{"compound": "Ta3ReSe8", "space_group": "Imm2", "system": "neutral Se vacancy (site 3 of 4), 24-atom cell", "method": "optPBE-vdW", "remark": "doubtful: the average over energy may be far from the value at the Fermi level itself, and can even change the other way", "density of states within about 0.4 eV of the Fermi energy [states/eV per atom]": 0.241}